Calculated properties

With r²SCAN+rVV10, we obtain for SnMgSiO₅ [Pnma] a ρ of 4.22 g/cm³ and a cohesive energy of 5.62 eV/atom.

With r²SCAN+rVV10, we obtain for Cs2Ga6Ge3Te14 [P-3m1] an incompressibility of 24 GPa.